First-principles data

Within r²SCAN-D4//ωB97X-D3(BJ), the gas-phase dissociative electron attachment e⁻ + Rh(MeCp)(CO)2 → Rh(MeCp)(CO)⁻ + CO (remark: not checked against measurements) is found to have a thermochemical onset at 0 K of 1.02 eV. the Ru⁺ + N2 + 2e⁻ product channel in the electron ionization of gas-phase Ru(N2) was studied in ωB97M-V//ωB97X-D3(BJ) (remark: not checked against measurements; an atom's spin-orbit lowering may be too small), where its thermochemical onset at 0 K equals 7.46 eV. Within B2GP-PLYP-D3(BJ)//ωB97X-D3(BJ), the gas-phase dissociative electron attachment e⁻ + MoCp2 → MoCp + Cp⁻ (remark: not checked against measurements) is found to have a thermochemical onset at 0 K of 3.86 eV. the dissociative attachment of a free electron to Se(SiH3)Cl (gas phase, products Se(SiH3)⁻ and Cl) was studied in r²SCAN-D4//ωB97X-D3(BJ) (remark: not checked against measurements), where its thermochemical onset at 0 K equals -0.11 eV. Within ωB97M-V//ωB97X-D3(BJ), the ionizing electron–Pt(CO)3(NH3) collision producing Pt(CO)3 + NH3⁺ + 2e in the gas phase (remark: not checked against measurements) is found to have a thermochemical onset at 0 K of 10.32 eV. F⁺ fragment ion production via e⁻ + NbF5(NH3) → NbF4(NH3) + F⁺ + 2e⁻ in the gas phase was studied in r²SCAN-D4//ωB97X-D3(BJ) (remark: not checked against measurements), where its thermochemical onset at 0 K equals 23.23 eV. the dissociative ionization channel Rh(allyl)(g) + e⁻ → Rh⁺(g) + allyl(g) + 2 e⁻ was studied in PBE0-D3(BJ)//ωB97X-D3(BJ) (remark: not checked against measurements; an atom's spin-orbit lowering may be too small), where its thermochemical onset at 0 K equals 10.41 eV. the gas-phase ion-pair formation e⁻ + GeEt2Cl2 → GeEtCl2⁻ + C2H5⁺ + e⁻ was studied in B2GP-PLYP-D3(BJ)//ωB97X-D3(BJ) (remark: not checked against measurements), where its thermochemical onset at 0 K equals 8.50 eV. Within B2GP-PLYP-D3(BJ)//ωB97X-D3(BJ), the gas-phase ion-pair formation e⁻ + ZrCpF3 → ZrCpF2⁺ + F⁻ + e⁻ (remark: not checked against measurements) is found to have a thermochemical onset at 0 K of 9.87 eV. Within r²SCAN-D4//ωB97X-D3(BJ), the loss of Cl⁻ from RuH2Cl2 on gas-phase electron attachment to leave neutral RuH2Cl (remark: not checked against measurements; a species has a lower, rearranged form) is found to have a thermochemical onset at 0 K of 0.49 eV. the gas-phase dissociative ionization e⁻ + YCl3(SMe2) → YCl2(SMe2) + Cl⁺ + 2 e⁻ was studied in ωB97M-V//ωB97X-D3(BJ) (remark: not checked against measurements), where its thermochemical onset at 0 K equals 18.77 eV. the loss of F⁻ from MoHF3 on gas-phase electron attachment to leave neutral MoHF2 was studied in ωB97M-V//ωB97X-D3(BJ) (remark: not checked against measurements), where its thermochemical onset at 0 K equals 1.84 eV. Within B2GP-PLYP-D3(BJ)//ωB97X-D3(BJ), the gas-phase dissociative electron attachment e⁻ + InHEt2 → InHEt + C2H5⁻ (remark: not checked against measurements) is found to have a thermochemical onset at 0 K of 2.75 eV. Within B2GP-PLYP-D3(BJ)//ωB97X-D3(BJ), the gas-phase dissociative electron attachment e⁻ + GeH2(OH2) → GeH2⁻ + H2O (remark: not checked against measurements) is found to have a thermochemical onset at 0 K of -0.55 eV. Within PBE0-D3(BJ)//ωB97X-D3(BJ), the GeCl2⁺ + H2O + 2e⁻ channel in electron ionization of gas-phase GeCl2(OH2) (remark: not checked against measurements) is found to have a thermochemical onset at 0 K of 10.57 eV. Within r²SCAN-D4//ωB97X-D3(BJ), the loss of F⁻ from WF3(NH2) on gas-phase electron attachment to leave neutral WF2(NH2) (remark: not checked against measurements; a ground state's spin is unsure) is found to have a thermochemical onset at 0 K of 2.02 eV.